Computed values

formula  case  theory  remark  result
BC adsorbed on Al-terminated γ-TiAl(110)  -  rev-vdW-DF2  -  Bader net charge Q_ads -3.07 e; Δφ on adsorption at 1.37 nm² per adsorbate 0.00 eV; maximum harmonic vibrational wavenumber of the adsorbate 871 1/cm
pyrrole adsorbed on bare C54-TiSi2(001)  adsorbed as the whole molecule, 0.64 per square nanometre  r2SCAN+rVV10  the thin slab distorts; the surface is metastable, as it has a lower form  sum of the net atomic Bader charges over the adsorbate -1.32 e; work function change upon adsorption -0.34 eV
SiN(C(CH3)(NCH3))(CH3) adsorbed on Si-terminated CoSi2(111)  -  rev-vdW-DF2  -  Bader net charge Q_ads -0.01 e; Δφ on adsorption at 1.12 nm² per adsorbate -1.89 eV; maximum harmonic vibrational wavenumber of the adsorbate 3091 1/cm
cyclo[C(C)CCCCHCH] surface species on ruthenium (10-15)  -  rev-vdW-DF2  -  Bader net charge Q_ads -1.39 e; Δφ on adsorption at 1.35 nm² per adsorbate -0.23 eV; maximum harmonic vibrational wavenumber of the adsorbate 3097 1/cm
B2H6 adsorbed on bare monoclinic HfO2(-111)  coverage 0.76 per nm², intact  r2SCAN+rVV10  at best metastable, as a reacted form is lower in r2SCAN+rVV10  sum of the net atomic Bader charges over the adsorbate 0.01 e; adsorbate-induced shift of the vacuum level -0.27 eV
ethyl mercaptan (C2H5SH) on a bare (110)-oriented In0.5Ga0.5As substrate  adsorbed as the whole molecule, 0.69 per square nanometre  r2SCAN+rVV10  the alloy is an ordered stand-in  sum of the net atomic Bader charges over the adsorbate 0.08 e; adsorbate-induced shift of the vacuum level -0.50 eV
CH4 adsorbed on Ir(111) already carrying 7.8 CH adsorbates per square nanometre  lateral cell area: 1.03 nm²  rev-vdW-DF2  -  Bader net charge Q_ads -0.01 e; adsorption-induced work function change 0.05 eV; maximum harmonic vibrational wavenumber of the adsorbate 3048 1/cm
EtNH2 adsorbed on bare anatase TiO2(101)  coverage 0.86 per nm², intact  r2SCAN+rVV10  -  sum of the net atomic Bader charges over the adsorbate 0.12 e; adsorbate-induced shift of the vacuum level -0.80 eV
AlH on Al-terminated Al3Ta(110)  -  rev-vdW-DF2  -  Bader net charge Q_ads -0.43 e; Δφ on adsorption at 1.4 nm² per adsorbate 0.14 eV; maximum harmonic vibrational wavenumber of the adsorbate 1255 1/cm
CH3NH adsorbed on Rh(111)  -  rev-vdW-DF2  -  Bader net charge Q_ads -0.18 e; Δφ on adsorption at 1.01 nm² per adsorbate -0.69 eV; maximum harmonic vibrational wavenumber of the adsorbate 3310 1/cm
AlI2 on Al/Rh-terminated RhAl(110)  -  rev-vdW-DF2  a pose with a barely broken bond is lower; some starts fell apart, so it may be short-lived  Bader net charge Q_ads 0.53 e; Δφ on adsorption at 1.01 nm² per adsorbate -0.01 eV; maximum harmonic vibrational wavenumber of the adsorbate 431 1/cm
CH3C(CH2)(CH3)NH2_ads on molybdenum (110)  -  rev-vdW-DF2  -  Bader net charge Q_ads -0.44 e; Δφ on adsorption at 1.12 nm² per adsorbate -0.94 eV; maximum harmonic vibrational wavenumber of the adsorbate 3371 1/cm
Si2H6 adsorbed on Si(100)-(2×1), with one Cl on each dimer atom  coverage 0.85 per nm², intact  r2SCAN+rVV10  at best metastable, as a reacted form is lower in r2SCAN+rVV10; some Bader basins are ill defined  sum of the net atomic Bader charges over the adsorbate 0.01 e
Al(NMe2)3 adsorbed on α-quartz SiO2(0001) with 9.7 geminal silanols per nm²  adsorbed as the whole molecule, 0.70 per square nanometre  r2SCAN+rVV10  at best metastable, as a reacted form is lower in r2SCAN+rVV10  sum of the net atomic Bader charges over the adsorbate 0.01 e; adsorbate-induced shift of the vacuum level -0.06 eV
Ni(iPr-amd)2 adsorbed on Al/Ni-terminated NiAl(110) precovered with 21.9 Ni per nm²  1.64 nm² cell, iPr-amd: N,N'-diisopropylacetamidinate  rev-vdW-DF2  -  Bader net charge Q_ads -0.25 e; adsorption-induced work function change -1.28 eV; maximum harmonic vibrational wavenumber of the adsorbate 3056 1/cm
SiH3 adsorbed on Si-terminated tetragonal MoSi2(112) precovered with 4.0 N(CH3)2 per nm²  1.24 nm² cell  rev-vdW-DF2  an adsorbed state may be short-lived  Bader net charge Q_ads -0.08 e; adsorption-induced work function change 0.16 eV; maximum harmonic vibrational wavenumber of the adsorbate 2160 1/cm
Si(OH)(OtBu)3 adsorbed on bare Cu(111)  adsorbed as the whole molecule, 0.67 per square nanometre  r2SCAN+rVV10  -  sum of the net atomic Bader charges over the adsorbate -0.05 e; work function change upon adsorption -1.03 eV
Br2 adsorbed on hydroxylated monoclinic ZrO2(-111) with 4.5 × 10¹⁴ bridging OH per cm²  adsorbed as the whole molecule, 0.75 per square nanometre  r2SCAN+rVV10  a bond of the surface opens  sum of the net atomic Bader charges over the adsorbate -0.16 e; adsorbate-induced shift of the vacuum level 0.43 eV
HNMe2 adsorbed on a free monolayer of WS2  adsorbed as the whole molecule, 0.72 per square nanometre  r2SCAN+rVV10  -  sum of the net atomic Bader charges over the adsorbate 0.03 e; adsorbate-induced shift of the vacuum level -0.37 eV
Mo/N-terminated β-Mo2N(001) with adsorbed Mo(NH3)F6  -  rev-vdW-DF2  -  Bader net charge Q_ads -1.46 e; Δφ on adsorption at 1.08 nm² per adsorbate -0.06 eV; maximum harmonic vibrational wavenumber of the adsorbate 3461 1/cm
NbCl5/fluorinated α-Al2O3(0001) (15.3 bridging F nm⁻²)  adsorbed as the whole molecule, 0.73 per square nanometre  r2SCAN+rVV10  -  sum of the net atomic Bader charges over the adsorbate 0.03 e; adsorbate-induced shift of the vacuum level -0.19 eV
CH3CHCHC on Si-terminated Mo3Si(110)  -  rev-vdW-DF2  -  Bader net charge Q_ads -1.83 e; Δφ on adsorption at 1.35 nm² per adsorbate -0.24 eV; maximum harmonic vibrational wavenumber of the adsorbate 2995 1/cm
Ru(OH) on Al-terminated RuAl(100)  -  rev-vdW-DF2  -  Bader net charge Q_ads -2.14 e; Δφ on adsorption at 1.07 nm² per adsorbate 0.93 eV; maximum harmonic vibrational wavenumber of the adsorbate 3668 1/cm
Sc(cyclo[CCHCHCHCH]) adsorbed on Al/Sc-terminated Al3Sc(111) precovered with 13.8 Al per nm²  lateral cell area: 1.16 nm²  rev-vdW-DF2  the surface itself rearranges  Bader net charge Q_ads 0.07 e; adsorption-induced work function change -0.39 eV; maximum harmonic vibrational wavenumber of the adsorbate 3122 1/cm
HCl adsorbed on bare Ni(111)  coverage 1.20 per nm², intact  r2SCAN+rVV10  at best metastable, as a reacted form is lower in r2SCAN+rVV10  sum of the net atomic Bader charges over the adsorbate 0.02 e; work function change upon adsorption -0.44 eV; absolute value of the Hirshfeld magnetic moment on the adsorbate 0.02 Bohr magnetons
SiMe4 adsorbed on amorphous Si3N4 with 4.3 NH2 and 4.3 NH per nm²  adsorbed as the whole molecule, 0.86 per square nanometre  r2SCAN+rVV10  one small patch, and a learned potential made the glass; the surface is metastable, as it has a lower form  sum of the net atomic Bader charges over the adsorbate -0.02 e; adsorbate-induced shift of the vacuum level 0.13 eV
CH3NC on CsCl-structured RuSi(110), mixed Ru/Si termination  -  rev-vdW-DF2  -  Bader net charge Q_ads -0.03 e; Δφ on adsorption at 0.97 nm² per adsorbate -1.37 eV; maximum harmonic vibrational wavenumber of the adsorbate 3010 1/cm
TaH2Cp adsorbed on Si-terminated TaSi2(10-12)  -  rev-vdW-DF2  the surface itself rearranges  Bader net charge Q_ads 0.08 e; Δφ on adsorption at 1.53 nm² per adsorbate -0.69 eV; maximum harmonic vibrational wavenumber of the adsorbate 3161 1/cm
CH3C on Al/Ir-terminated IrAl(110)  -  rev-vdW-DF2  -  Bader net charge Q_ads -0.32 e; Δφ on adsorption at 1.02 nm² per adsorbate -0.54 eV; maximum harmonic vibrational wavenumber of the adsorbate 3003 1/cm
clean monoclinic WO3(001) substrate after SiH4 adsorption  adsorbed as the whole molecule, 0.92 per square nanometre  r2SCAN+rVV10  at best metastable, as a reacted form is lower in r2SCAN+rVV10  sum of the net atomic Bader charges over the adsorbate 0.07 e; adsorbate-induced shift of the vacuum level -0.37 eV
SiHCl on Si-terminated HfSi(210) (b < c < a setting)  -  rev-vdW-DF2  -  Bader net charge Q_ads -0.53 e; Δφ on adsorption at 1.07 nm² per adsorbate 0.08 eV; maximum harmonic vibrational wavenumber of the adsorbate 2077 1/cm
SiMe3(NHSiMe3) adsorbed on AlN(0001), with NH2 on three in four of the top Al atoms and NH3 on the rest  adsorbed as the whole molecule, 1.00 per square nanometre  r2SCAN+rVV10  the slab has an unscreened polarization field  sum of the net atomic Bader charges over the adsorbate -0.02 e; adsorbate-induced shift of the vacuum level 0.24 eV